Crystal & Space group & Theory & Reflectance at 58.4 nm by TDDFT [%] & Reflectance at 30.4 nm by TDDFT [%] & Depth of absorption at 58.4 nm by TDDFT [nm] & Depth of absorption at 30.4 nm by TDDFT [nm] \\
\hline
NbRhSb & #62 & r2SCAN meta-GGA & 16.41 & 1.88 & 12.3 & 9.7 \\
rutile-type RuO₂ & - & DFT-LDA & 11.6 & 1.7 & 6.4 & 12.8 \\
CaNiSi₂ & #63 & r2SCAN meta-GGA & 2.9 & 1.02 & 27.5 & 25.0 \\
TiMoC₂ & #166 & DFT-LDA & 31.4 & 1.93 & 5.6 & 9.0 \\